Simulation summary

a C vacancy near the interface of SiO2 on 4H-SiC(1-100), 1.2 Å into the 4H-SiC from interface 2, at a site bonded to 4 Si by HSE06 hybrid DFT (remark: one site in one model; the carrier is trapped on other atoms nearby; involves a charge that breaks a bond of the interface's own) -> spin-only total magnetic moment of the supercell, charge state -2 0.00 μB, shortest Si···Si separation across the vacancy, charge state -2 2.55 Å
interstitial Ga near the interface of amorphous Al2O3 on amorphous InGa3Zn2O8, 1.3 Å into the amorphous InGa3Zn2O8 from interface 1, bonded to 4 O at charge +3, bonded to 1 Ga + 3 O at charge +1 by HSE06 hybrid DFT (remark: one site in one model; the defect moves or rebonds away from this site) -> spin-only total magnetic moment of the supercell, charge state +2 1 μB, nearest-neighbor distance of the Ga atom, to O, charge state +2 1.857 Å, intrinsic atomic orbital (IAO) partial charge of Ga in charge state +2 0.90 e, highest Hirshfeld atomic spin density, on Ga, q = +2 0.38 μB
H_i in the interfacial region of SiO2 on Si(001), 0.4 Å into the amorphous SiO2 from interface 1, bonded to 1 O at charge +1, bonded to 1 Si at charge -1 by HSE06 hybrid DFT (remark: one site in one model; its rebonding leaves an atom further out short of a bond) -> spin-only total magnetic moment of the supercell, charge state 0 1 μB, nearest-neighbor distance of the H atom, to Si, charge state 0 1.482 Å, intrinsic atomic orbital (IAO) partial charge of H in charge state 0 -0.16 e, highest Hirshfeld atomic spin density, on Si, q = 0 0.49 μB
silicon atom replacing tin in a free-standing SnO monolayer by HSE06 hybrid DFT (remark: the same atoms are lower as another defect; such sites, shapes and spins missed their lab check) -> N_↑ − N_↓ (q = -2) 0.0 μB, nearest-neighbor Si–O distance in charge state -2 1.60 Å, q_Bader(Si), charge state -2 3.28 e
a Si vacancy near the interface of pseudomorphic Ge on Si(001), 7.5 Å into the Si from interface 1, at a site bonded to 4 Si by HSE06 hybrid DFT (remark: one site in one model) -> spin-only total magnetic moment of the supercell, charge state -1 1 μB, shortest Si···Si separation across the vacancy, charge state -1 2.75 Å, highest Hirshfeld atomic spin density, on Si, q = -1 0.25 μB
an O vacancy with added H near the interface of Si4O5N2 on Si(001), 4.7 Å into the amorphous Si4O5N2 from interface 1 by HSE06 hybrid DFT (remark: one site in one model) -> spin-only total magnetic moment of the supercell, charge state +1 0.00 μB, nearest-neighbor distance of the H atom, to Si, charge state +1 1.468 Å, intrinsic atomic orbital (IAO) partial charge of H in charge state +1 -0.19 e
interstitial O near the a-La2O3/a-SiO2 interface, 3.2 Å into the amorphous La2O3 from interface 1, bonded to 4 La + 1 O at charge +2, bonded to 4 La at charge -2 by HSE06 hybrid DFT (remark: one site in one model; its depth differs with its charge) -> spin-only total magnetic moment of the supercell, charge state -1 1 μB, nearest-neighbor distance of the O atom, to La, charge state -1 2.461 Å, intrinsic atomic orbital (IAO) partial charge of O in charge state -1 -0.54 e, highest Hirshfeld atomic spin density, on O, q = -1 0.62 μB
an O vacancy with 2 N in place of 2 O beside it near the interface of monoclinic HfO2(001) on amorphous SiO2, 0.7 Å into the monoclinic HfO2 from interface 1 by HSE06 hybrid DFT (remark: one site in one model) -> spin-only total magnetic moment of the supercell, charge state -1 1 μB, highest Hirshfeld atomic spin density, on Hf, q = -1 0.36 μB
interstitial O near the interface of Al2O3 on GaN(0001), 5.9 Å into the GaN from interface 1, the Ga face, (0001), of GaN against Al2O3, bonded to 4 Ga at charge +2, bonded to 3 Ga + 1 N at charge 0 by HSE06 hybrid DFT (remark: one site in one model; the defect moves or rebonds away from this site) -> spin-only total magnetic moment of the supercell, charge state +2 2 μB, nearest-neighbor distance of the O atom, to Ga, charge state +2 1.964 Å, intrinsic atomic orbital (IAO) partial charge of O in charge state +2 -0.70 e, highest Hirshfeld atomic spin density, on N, q = +2 0.74 μB
Ag on N's site in free-standing monolayer h-BN by HSE06 hybrid DFT (remark: such sites, shapes and spins missed their lab check) -> N_↑ − N_↓ (q = 0) 0.0 μB, nearest-neighbor Ag–B distance in charge state 0 2.16 Å, q_Bader(Ag), charge state 0 -0.09 e, N_↑ − N_↓ (q = -1) 1 μB, nearest-neighbor Ag–B distance in charge state -1 2.20 Å, q_Bader(Ag), charge state -1 -0.41 e
an S vacancy with added NH near the interface of amorphous HfO2 on monolayer MoS2, 1.5 Å into the monolayer MoS2 from interface 1 by HSE06+D3(BJ) (remark: one site in one model; the passivant doesn't stay bonded at the defect) -> spin-only total magnetic moment of the supercell, charge state 0 0.00 μB
V_Ga near the SiO2/GaN(1-100) interface, 6.3 Å into the GaN from interface 1, at a site bonded to 4 N by HSE06 hybrid DFT (remark: one site in one model) -> spin-only total magnetic moment of the supercell, charge state -2 1 μB, shortest N···N separation across the vacancy, charge state -2 3.45 Å, highest Hirshfeld atomic spin density, on N, q = -2 0.75 μB
Ga_As near the Al2O3/cation-terminated In0.5Ga0.5As(001) interface, 4.7 Å into the In0.5Ga0.5As from interface 2, the lower cation-terminated (001) face of In0.5Ga0.5As against Al2O3, at a site bonded to 2 Ga + 2 In by HSE06 hybrid DFT (remark: one site in one model) -> spin-only total magnetic moment of the supercell, charge state +2 0.00 μB, nearest-neighbor distance of the Ga atom, to As, charge state +2 2.535 Å, intrinsic atomic orbital (IAO) partial charge of Ga in charge state +2 -0.09 e
one S atom on suspended 1H-WSe2 monolayer with a closest-spaced top–bottom pair of Se vacancies, at the transition state for passing through by rev-vdW-DF2 on r2SCAN+rVV10 geometries (remark: bonds of the sheet break open) -> total spin moment Ms 2 μB
indium on the hafnium site near the interface of a-HfO2 on a-InGaZnO4, 2.1 Å into the amorphous HfO2 from interface 1, at a site bonded to 7 O by HSE06 hybrid DFT (remark: one site in one model) -> spin-only total magnetic moment of the supercell, charge state +1 0.00 μB, nearest-neighbor distance of the In atom, to O, charge state +1 2.083 Å, intrinsic atomic orbital (IAO) partial charge of In in charge state +1 1.17 e
interstitial H near the interface of amorphous HfO2 on amorphous Al2O3, 1.1 Å into the amorphous Al2O3 from interface 1, bonded to 1 O at charge +1, bonded to 1 Al + 1 Hf at charge -1 by HSE06 hybrid DFT (remark: one site in one model; its depth differs with its charge) -> spin-only total magnetic moment of the supercell, charge state +1 0.00 μB, nearest-neighbor distance of the H atom, to O, charge state +1 0.982 Å, intrinsic atomic orbital (IAO) partial charge of H in charge state +1 0.36 e
an N dangling bond (backed by two Si) with added H near the interface of Si3N4 on the polar faces of Al0.25Ga0.75N, 3.4 Å into the amorphous Si3N4 from interface 2, the N face, (000-1), of Al0.25Ga0.75N against Si3N4 by HSE06 hybrid DFT (remark: one site in one model) -> spin-only total magnetic moment of the supercell, charge state 0 0.00 μB
SiO2 on Si0.75Ge0.25(001) strained to Si, Si dangling bond (backed by two Si and one Ge, a model of the Pb1 centre) with added Br near the interface, 1.0 Å into the Si0.75Ge0.25 from interface 1 by HSE06 hybrid DFT (remark: one site in one model; its depth differs with its charge) -> spin-only total magnetic moment of the supercell, charge state 0 0.00 μB, nearest-neighbor distance of the Br atom, to Si, charge state 0 2.248 Å, intrinsic atomic orbital (IAO) partial charge of Br in charge state 0 -0.15 e
silicon on the gallium site near the interface of a-SiO2 on a-InGaZnO4, 1.8 Å into the amorphous InGaZnO4 from interface 2, at a site bonded to 5 O by HSE06 hybrid DFT (remark: one site in one model) -> spin-only total magnetic moment of the supercell, charge state +1 0.00 μB, nearest-neighbor distance of the Si atom, to O, charge state +1 1.624 Å, intrinsic atomic orbital (IAO) partial charge of Si in charge state +1 1.75 e
one P atom on suspended 1H-MoS2 monolayer with a closest-spaced top–bottom pair of S vacancies, at the transition state for passing through by r2SCAN+rVV10 (remark: bonds of the sheet break open) -> total spin moment Ms 1 μB
P vacancy near the pseudomorphic In0.5Ga0.5P/GaAs(001) interface, 6.3 Å into the In0.5Ga0.5P from interface 1, at a site bonded to 2 Ga + 2 In by HSE06 hybrid DFT (remark: one site in one model) -> spin-only total magnetic moment of the supercell, charge state 0 1 μB, shortest In···In separation across the vacancy, charge state 0 3.00 Å, highest Hirshfeld atomic spin density, on Ga, q = 0 0.35 μB
Pt on Si's site near the interface of pseudomorphic Si0.75Ge0.25 on Si(001), 2.1 Å into the Si0.75Ge0.25 from interface 1, at a site bonded to 4 Si by HSE06 hybrid DFT (remark: one site in one model) -> spin-only total magnetic moment of the supercell, charge state +2 0.00 μB, nearest-neighbor distance of the Pt atom, to Si, charge state +2 2.357 Å, intrinsic atomic orbital (IAO) partial charge of Pt in charge state +2 0.26 e
interstitial O near the a-Al2O3/a-SiO2 interface, 0.9 Å into the amorphous Al2O3 from interface 2, bonded to 4 Al at charge +2, bonded to 4 Al at charge -2 by HSE06 hybrid DFT (remark: one site in one model; the defect moves or rebonds away from this site) -> spin-only total magnetic moment of the supercell, charge state +1 1 μB, nearest-neighbor distance of the O atom, to Al, charge state +1 1.759 Å, intrinsic atomic orbital (IAO) partial charge of O in charge state +1 -0.86 e, highest Hirshfeld atomic spin density, on O, q = +1 0.55 μB
interstitial H near the a-La2O3/a-HfO2 interface, 5.2 Å into the amorphous HfO2 from interface 1, bonded to 1 O at charge +1, bonded to 3 Hf at charge -1 by HSE06 hybrid DFT (remark: one site in one model; the H stays a proton, with its electrons on the stack's own atoms) -> spin-only total magnetic moment of the supercell, charge state 0 1 μB, nearest-neighbor distance of the H atom, to O, charge state 0 1.074 Å, intrinsic atomic orbital (IAO) partial charge of H in charge state 0 0.22 e, highest Hirshfeld atomic spin density, on Hf, q = 0 0.35 μB
free-standing h-BN monolayer with one B vacancy and one Si atom on its surface, where it lands by RPBE-D3(0) on r2SCAN+rVV10 geometries -> total spin moment Ms 1 μB
added Sr atom in a-Si:H (H content 10 at.%), charge 0, mean over cells' lowest sites by r2SCAN meta-GGA (remark: a learned potential made the glass) -> total magnetization 0.0 μB
one F atom on free-standing graphene with a divacancy whose 4 rim atoms each carry one H, where it lands by RPBE-D3(0) on r2SCAN+rVV10 geometries -> total spin moment Ms 1 μB
As dangling bond (backed by three Ga) with added OH near the interface of HfO2 on GaAs(110), 1.1 Å into the GaAs from interface 2, the lower (110) face of GaAs against HfO2 by HSE06 hybrid DFT (remark: one site in one model; the passivant doesn't stay bonded at the defect; the defect moves or rebonds away from this site; its depth differs with its charge) -> spin-only total magnetic moment of the supercell, charge state -2 0.00 μB
P vacancy near the HfO2/In-terminated InP(001) interface, 4.9 Å into the InP from interface 2, the lower cation-terminated (001) face of InP against HfO2, at a site bonded to 4 In by HSE06 hybrid DFT (remark: one site in one model) -> spin-only total magnetic moment of the supercell, charge state -2 1 μB, shortest In···In separation across the vacancy, charge state -2 3.08 Å, highest Hirshfeld atomic spin density, on In, q = -2 0.19 μB
an N vacancy near the interface of SiO2 on the polar faces of Al0.25Ga0.75N, 0.7 Å into the Al0.25Ga0.75N from interface 2, the N face, (000-1), of Al0.25Ga0.75N against SiO2, at a site bonded to 1 Al + 2 Ga + 1 Si by HSE06 hybrid DFT (remark: one site in one model; the defect moves or rebonds away from this site) -> spin-only total magnetic moment of the supercell, charge state +1 0.00 μB, d_min(Si-Ga) across the vacancy, q = +1 3.03 Å
one Si atom on free-standing graphene with a single C vacancy whose 3 rim atoms are replaced by N, at the transition state for passing through by HSE06-D3(BJ) on r2SCAN+rVV10 geometries -> total spin moment Ms 1 μB
single Ni adatom on 4% biaxially tensile-strained freestanding monolayer 2H-WSe2 by HSE06 hybrid DFT (remark: the same atoms are lower as another defect; such sites, shapes and spins missed their lab check) -> N_↑ − N_↓ (q = +1) 1 μB, nearest-neighbor Ni–Se distance in charge state +1 2.36 Å, perpendicular height of the Ni atom above the sheet's outermost atomic plane for q = +1 1.17 Å, q_Bader(Ni), charge state +1 0.51 e, N_↑ − N_↓ (q = 0) 0.0 μB, nearest-neighbor Ni–Se distance in charge state 0 2.25 Å